Er3Fe5O12 (Ia-3d): theory against experiment

Density: lab: 6.87 g/cm³ (garnet, X-ray density) | calculated: r²SCAN 6.99 g/cm³